DFT results

Q: What does DFT (r2SCAN) give for an In atom (bonded to 7 O; 3.87 Å from the defect) at an O vacancy holding one H (charge -1; as H on metal; the missing O was bonded to 2 In and 1 Zn; nearest metals In at 2.0 Å, In at 2.1 Å, Zn at 2.4 Å, Ga at 2.8 Å and Ga at 2.9 Å) in amorphous InGaZnO4 (a-InGaZnO4) (remark: such values missed their lab check, which had only other elements; a learned potential made the glass; metals trap two of the electrons, and in HSE06 such forms are almost never as stable as charge +1)?
A: The ¹¹⁵In NQCC (C_Q) is 269 MHz and the asymmetry parameter of the nuclear quadrupole interaction is 0.68.

Task: estimate the transition-state theory on optB88-vdW//r²SCAN+rVV10 result for the reaction O-[C4H12NSi]* + AlMe2(OiPr) → O-AlMe(OiPr)* + [C4H12NSi]Me (AlMe2(OiPr) = isopropoxodimethylaluminium) at a full inhibitor layer of bis(dimethylamino)dimethylsilane (bound by SiMe2(NMe2)2 + H* → SiC4H12N* + C2H7N; 2.1 per nm²) on amorphous SiO2 with 4.1 OH per nm² (1.45 nm² cell, gas at 10 Pa) (remark: not checked against measurements; one patch of a glass that a learned potential made; the slab has a lower form; with estimated vibrations).
Answer: log10 of the net rate per site in s⁻¹ at 150 °C, ignoring competing reactions -11.6, log10 of the net rate per site in s⁻¹ at 250 °C, ignoring competing reactions -9.8 and log10 of the net rate per site in s⁻¹ at 350 °C, ignoring competing reactions -8.8